SC16 GaAs (Pa-3); r²SCAN (remark: doubtful: it includes the strain energy of another functional's geometry); energy relative to the NiAs-type phase: -277.5 meV/atom
scandium monotelluride (Fm3̄m); PBE (remark: doubtful: it includes the strain energy of another functional's geometry); energy relative to the NiAs-type phase: 71.56 meV/atom
WC-type tungsten mononitride; PBE (remark: doubtful: it includes the strain energy of another functional's geometry); energy relative to the NiAs-type phase: 98.81 meV/atom
WC-type MoN (P-6m2); optB86b-vdW (remark: doubtful: it includes the strain energy of another functional's geometry); energy relative to the NiAs-type phase: 85.82 meV/atom